Computed values

Calculations on dissociation of adsorbed SiBr$_2$Cl into SiBrCl* and Br* on Si-terminated Mo$_5$Si$_3$(110) with rev-vdW-DF2 (remark: the saddle has no imaginary mode on a rigid slab; the saddle is mainly another motion than the bond's breaking) yield a Si-Br separation at the saddle point for the dissociating bond of 2.40 Å, a q$_{Bader}$(ads) at the TS of -0.40 e and a zero-point vibrational energy correction to the forward reaction barrier of -0.01 eV.